DFT results

Compound & System & Theory & Remark & Result \\
\hline
hydroxylated α-Al$_2$O$_3$(0001) slab carrying 15.3 bridging OH groups per square nanometer of surface & F atom (in a molecule with no bond to the surface; bonded to C; one of 6 alike) of intact adsorbed hexafluoroacetylacetone (enol), adsorbed at a surface density of 0.73 × 10¹⁴ per cm² & r²SCAN on r²SCAN+rVV10 geometries & at best metastable, as a reacted form is lower; less sure, as electrons probably drifted into a level that the hole pulls down & atoms-in-molecules (AIM) charge on F with the core vacancy present and its charge counted 0.08 e; Bader electrons gained by the adsorbate upon core-hole creation (overestimates the charge transfer) 0.11 \\
fluorinated monoclinic HfO2(-111), with 18.3 F per nm² & surface F atom (bonded to 2 Hf; 1.1 Å below the adsorbate-free surface's top heavy atom; one of 2 alike) beside intact adsorbed aniline, coverage 0.76 per nm² & r²SCAN on r²SCAN+rVV10 geometries & the surface is metastable, as it has a lower form; a bond of the surface opens & Q$_{Bader}$ of F (ground state) -0.73 e; atoms-in-molecules (AIM) charge on F with the core vacancy present and its charge counted -0.01 e; range of initial-state F 1s core-level shifts among like atoms (max − min) 0.46 eV \\